First-principles data

HSE06 predicts that tetragonal Ba1 La2 Mn1 S5 in I4/mcm (non-spin-polarized) (remark: doubtful: it includes the strain energy of another functional's geometry) has an energy relative to the ferromagnetic start of 3585 meV per Mn atom.
r2SCAN+D3(BJ) gives MnO4 in P2/m (spins alternating (010) planes) (remark: doubtful: it includes the strain energy of another functional's geometry) an energy relative to the ferromagnetic start of 604.1 meV per Mn atom.
PBEsol predicts that tetragonal Mn1 Pd8 in I4/mmm (magnetic moments reversed on every other (110) plane) (remark: doubtful) has an energy relative to the ferromagnetic start of -9.71 meV per Mn atom.
r2SCAN predicts that Mg2MnIBr5 in Cm (spins alternating (010) planes) (remark: doubtful: it includes the strain energy of another functional's geometry) has an energy relative to the ferromagnetic start of -1.08 meV per Mn atom.